DFT results

Compound	Space group	Theory	Calculated Eg (with SOC) [eV]
PbGe7O16	Cmmm	HSE06	2.76
Na3CuTa4O12	R3	HSE06	2.38